Computed values

formula	space group	functional	magnetic moment [μB/atom]
monoclinic LiTiSi2O6	C2/c, monoclinic	r²SCAN	0.10